{"compound": "ReO3", "space_group": "Pmmm", "method": "r2SCAN", "magnetic moment [μ_B/atom]": 0.00}
{"compound": "Mn2FeCo2Ge", "space_group": "P-3m1", "method": "r2SCAN", "magnetic moment [μ_B/atom]": 1.33}